| formula | space group | theory | remark | mixing energy relative to Mg4STe3 and Hg4STe3 in the R3m structure [meV per atom] |
|---|---|---|---|---|
| MgHg7S2Te6 | Pm | LDA | doubtful: it includes the strain energy of another functional's geometry | -9.389 |